formula	symmetry	system	functional	result
Rb₂Li₂ThO₄	#12	Ta_Th, 25% Ta substitution	OFR2	largest spin moment on one atom 0.270 μB
Fe₂Ni₇(0001) slab	#162	thickness t = 6.0 Å	BEEF-vdW	work function 5.1 eV
Rb₂CaCdF₆	#225	Hg_Cd, substituted fraction x = 1/4	PET-OMat-S (machine-learned potential)	substitution energy 2.5 eV
HfV₃Al₂C₂	#156	Mo_V (site 3 of 3), substituted fraction x = 1/12	HSE06 hybrid DFT	density of states within about 0.4 eV of the Fermi level 0.354 states/eV per atom